* CdSnSe (space group Cmme): r²SCAN+rVV10 intermediate-to-maximum principal plasma frequency ratio 0.99, solar absorptance of a flat surface 40 %, visible light transmittance of a film 200 nm thick 0.00 %, negative of the ratio of the real to the imaginary part of the permittivity at 555 nm 0.12, reflectivity at 555 nm 63 %, ΔR between polarizations at 555 nm 11 points
* Ca3Ni4As4 (space group Immm, No. 71): r²SCAN intermediate-to-maximum principal plasma frequency ratio 0.97, solar absorptance of a flat surface 56 %, visible light transmittance of a film 10 nm thick 42 %, negative of the ratio of the real to the imaginary part of the permittivity at 633 nm 0.00, reflectivity at 633 nm 40 %, ΔR between polarizations at 633 nm 15 points